Simulation summary

c-boron nitride, pair made of hydrogen at an interstitial site and a carbon-for-boron substitution (Hᵢ–C_B), most favourable atomic arrangement for each defect charge by HSE06 (remark: not checked against measurements) => relaxation volume in charge state -2 with the Fermi level at the valence band maximum 10.6 Å³, defect relaxation volume in charge state -2 at EF = E_CBM 9.6 Å³, minimum dE_f/dε over defect orientations for biaxial tensile strain in the (001) plane, q = -2, EF at the VBM -533 meV/%, largest (most positive) strain derivative of the formation energy among defect orientations, (001) biaxial tension, charge state -2, Fermi level at the valence band maximum -189 meV/%, dE_f/dε for uniaxial stress ∥ [110] (ε > 0 in tension, q = -2, EF = E_VBM, min. over orientations) -330 meV/%, upper limit over orientations of the formation energy vs. tensile strain slope, uniaxial stress along [110], charge -2, Fermi energy at the valence band edge 23 meV/%
low-density a-InGaZnO₄ (ρ = 5.53 g/cm³), Zn atom (bonded to 4 O at 1.89 to 2.03 Å), defect-free, melt-quenched sample 3 by r²SCAN with semicore states (remark: such values missed their lab check; a learned potential made the glass) => ⁶⁷Zn NMR quadrupolar coupling parameter C_Q -20.3 MHz
hydroxylated alpha-Al₂O₃ (0001) carrying 15.3 × 10¹⁴ bridging OH/cm², band of the Al-O stretch of OH bonded to two Al (mixed with the motion of the slab's own bonds; 3 modes per cell) at the reacting site after the step O-H* + HfI4 → O-HfI3* + HI, 1.4 nm² surface cell by r²SCAN+rVV10 (remark: not checked against measurements; the product may have lower forms; less sure, as it couples to atoms that were held) => out-of-plane IR intensity per cell 27 km/mol
an O vacancy with added N near the interface of amorphous Al2O3 on amorphous In3GaZn2O8, 6.7 Å into the amorphous In3GaZn2O8 from interface 2 by HSE06 (remark: one site in one model; a metastable level; the glass itself may hold the carrier; this method missed its lab check) => (0/-1) charge transition level above the VBM of amorphous In₃GaZn₂O₈ 1.29 eV
hydrogen at an interstitial site near the junction of monoclinic-phase HfO₂(001) and amorphous SiO₂, 4.4 Å inside a-SiO₂ from interface 2, coordinated by 1 O (q = +1) or 1 Si (q = -1) by TASK (remark: one site in one model; a metastable level in HSE06; its depth differs with its charge; the same calculation in HSE06 missed its lab check) => trap level Et(+1/0) above EV of monoclinic HfO₂ 4.24 eV
the reaction Ru(dmbd)(CO)3* + O* → Ru(dmbd)(CO)2* + CO2* on Ru(10-11), dmbd: 2,3-dimethylbutadiene by harmonic transition-state theory on RPBE//rev-vdW-DF2 (remark: only an estimate, as no saddle converged) => base-10 logarithm of the per-site forward rate constant in s⁻¹ at 200 °C and unit coverages -3.2, base-10 logarithm of the per-site forward rate constant in s⁻¹ at 300 °C and unit coverages -0.3, base-10 logarithm of the per-site forward rate constant in s⁻¹ at 400 °C and unit coverages 1.8, log10(k_rev/s⁻¹) at 300 °C, per site at unit coverages 5.1
α-ThSi2-type lanthanum disilicide by RPBE + Boltzmann transport (remark: the same calculation in r2SCAN missed its lab check) => electron-phonon resistivity at 373 K along [100] 32.8 uOhm cm, phonon-limited electrical resistivity along c at 373 K 32.3 uOhm cm, direction-averaged phonon-limited resistivity at 373 K 32.7 uOhm cm
amorphous phase of In-Ga-Zn-O with 4:2:3 cation stoichiometry, O atom (neighbours Zn at 1.94 Å (which has 4 O), Zn at 2.00 Å (5 O), Zn at 2.01 Å (5 O), In at 2.13 Å (5 O); 3.88 Å from the defect) at interstitial H (charge -1; as H on metal; nearest metals In at 1.7 Å, In at 2.1 Å, Zn at 2.9 Å, Ga at 3.0 Å and In at 3.1 Å) by r²SCAN ΔSCF (remark: not checked against measurements; a learned potential made the glass; usually not the lowest form at this charge; without the cell's charged background, about 0.2 eV higher per unit of positive charge) => O 1s BE shift vs. mean O BE of the defect-free film -0.70 eV
the reaction AlH3Cl* + MoO2Cl* → MoHO2Cl* + AlH2Cl* on Mo(110) by harmonic transition-state theory on optB88-vdW//rev-vdW-DF2 (remark: the same calculation in rev-vdW-DF2 missed its lab check on barriers; the barrier may be far too high, as the path may not begin at the reactant's lowest pose; the path may not begin at the reactant's pose; only an estimate, as no saddle converged) => log10(k_rev/s⁻¹) at 300 °C, per site at unit coverages -0.3
wurtzite-structure AlN containing 8.33 at.% zinc and 8.33 at.% germanium relative to total cations, cell and ions relaxed to zero stress, one Al₄₀Zn₄Ge₄N₄₈ SQS cell, single ferroelectric domain by r²SCAN+rVV10 (remark: not checked against measurements) => C11 389 GPa, C12 137 GPa, C13 105 GPa, C33 377 GPa, C44 113 GPa
cubic Laves phase Al₂Y by TASK (remark: not checked against measurements) => Sharvin conductance per unit area through the (001) plane 0.400 ×10¹⁵ S/m², Sharvin conductance per unit area through the (110) plane 0.407 ×10¹⁵ S/m², Sharvin conductance per unit area through the (111) plane 0.405 ×10¹⁵ S/m², orientation-averaged ballistic conductance per unit area 0.408 ×10¹⁵ S/m²
bond scission in Mo(NH₂)Cl₂* to give MoCl₂* and NH₂* on a β-Mo₂N(001) slab terminated by Mo and N atoms by r²SCAN+rVV10//rev-vdW-DF2 (remark: the same calculation in rev-vdW-DF2 missed its lab check) => intrinsic activation energy of the surface step, from the adsorbed reactant 0.73 eV